Simulation summary

Calculations on an O atom (in C3H5O2; bonded to C) of reacted EtCOOH (split into C3H5O2 (on Si) and H (on O)) on surface of dried amorphous SiO2, with exposed Si atoms under strain and 1.4 free OH per square nanometre (coverage = 0.69/nm2) with PBEsol ΔSCF on r2SCAN+rVV10 geometries (remark: its lab check passed, but had no case like this; one small patch, and a learned potential made the glass; the surface is metastable, as it has a lower form; other products may be lower) yield an E_B(O 1s) (adsorbate-free surface E_vac = 0, calibrated to one experimental line) of 538.04 eV and an O 1s CLS relative to the substrate component of -0.13 eV.